Computed values

PBEsol on HSE06 bands with spin–orbit coupling predicts that C$_2$SiTi (#160) (at a pressure of 1.5 GPa) has a 300 K hole mobility μ$_p$, avg. over crystal directions of 52.71 cm²/Vs, an in-plane (ab) hole mobility at 300 K of 36.13 cm²/Vs and a 300 K hole mobility along the crystallographic c axis of 85.87 cm²/Vs.
PBEsol on HSE06 bands with spin–orbit coupling predicts that GeSi$_3$Sn$_2$ (#119) (biaxially strained by +1% in the (001) plane) has a 300 K hole mobility μ$_p$, avg. over crystal directions of 2466 cm²/Vs, a μ$_h$ (strain-plane average, 300 K) of 2206 cm²/Vs and a μ$_h$ (300 K, perpendicular to the strained plane) of 2987 cm²/Vs.
PBEsol on HSE06 bands with spin–orbit coupling predicts that AgPSi (#160) has a 300 K hole mobility μ$_p$, avg. over crystal directions of 90.14 cm²/Vs, an in-plane (ab) hole mobility at 300 K of 19.62 cm²/Vs and a 300 K hole mobility along the crystallographic c axis of 231.2 cm²/Vs.
PBEsol on HSE06 bands with spin–orbit coupling gives 3R-MoTe$_2$ (#160) (biaxially strained by -1.5% in the (0001) plane) a 300 K hole mobility μ$_p$, avg. over crystal directions of 109.3 cm²/Vs and a μ$_h$ (strain-plane average, 300 K) of 163.5 cm²/Vs.
PBEsol on HSE06 bands with spin–orbit coupling gives AsCsGe (#156) a 300 K hole mobility μ$_p$, avg. over crystal directions of 332.8 cm²/Vs, an in-plane (ab) hole mobility at 300 K of 313.5 cm²/Vs and a 300 K hole mobility along the crystallographic c axis of 371.5 cm²/Vs.
PBEsol on HSE06 bands with spin–orbit coupling gives TiSi2C3 (I-4m2) (-0.75% uniaxial strain along [001]) (remark: doubtful) a 300 K hole mobility μ$_p$, avg. over crystal directions of 279.2 cm²/Vs, a μ$_h$ along the stress axis at 300 K of 358.1 cm²/Vs and a 300 K mobility of holes averaged over directions perpendicular to the stress of 239.8 cm²/Vs.
PBEsol on HSE06 bands with spin–orbit coupling predicts that C$_4$Si$_3$Ti (#156) has a 300 K hole mobility μ$_p$, avg. over crystal directions of 79.65 cm²/Vs, an in-plane (ab) hole mobility at 300 K of 110.5 cm²/Vs, a 300 K hole mobility along the crystallographic c axis of 17.88 cm²/Vs, a μ$_h$ along the stress axis at 300 K of 110.5 cm²/Vs and a 300 K mobility of holes averaged over directions perpendicular to the stress of 64.21 cm²/Vs.
PBEsol on HSE06 bands with spin–orbit coupling predicts that AlBNAs (R3m) (-2% biaxial strain in the (11-20) plane) (remark: doubtful) has a 300 K hole mobility μ$_p$, avg. over crystal directions of 300.9 cm²/Vs, a μ$_h$ (strain-plane average, 300 K) of 293.8 cm²/Vs and a μ$_h$ (300 K, perpendicular to the strained plane) of 315.1 cm²/Vs.
PBEsol on HSE06 bands with spin–orbit coupling predicts that wurtzite AsB (#186) (remark: doubtful) has a 300 K hole mobility μ$_p$, avg. over crystal directions of 6031 cm²/Vs, an in-plane (ab) hole mobility at 300 K of 7335 cm²/Vs, a 300 K hole mobility along the crystallographic c axis of 3422 cm²/Vs, a μ$_h$ along the stress axis at 300 K of 3422 cm²/Vs and a 300 K mobility of holes averaged over directions perpendicular to the stress of 7335 cm²/Vs.
PBEsol on HSE06 bands with spin–orbit coupling gives GeSi3 (R3m) (-1.6% biaxial strain in the (0001) plane) (remark: doubtful) a 300 K hole mobility μ$_p$, avg. over crystal directions of 2103 cm²/Vs, a μ$_h$ (strain-plane average, 300 K) of 2822 cm²/Vs and a μ$_h$ (300 K, perpendicular to the strained plane) of 664.1 cm²/Vs.
PBEsol on HSE06 bands with spin–orbit coupling gives GeLiRhZr (#216) a 300 K hole mobility μ$_p$, avg. over crystal directions of 24.93 cm²/Vs.
PBEsol on HSE06 bands with spin–orbit coupling gives ordered Sn$_{0.25}$Ge$_{0.125}$Si$_{0.625}$ (#111) (ε_[110] = +1.5%, uniaxial) (remark: doubtful) a 300 K hole mobility μ$_p$, avg. over crystal directions of 2313 cm²/Vs, a μ$_h$ along the stress axis at 300 K of 464.8 cm²/Vs and a 300 K mobility of holes averaged over directions perpendicular to the stress of 3237 cm²/Vs.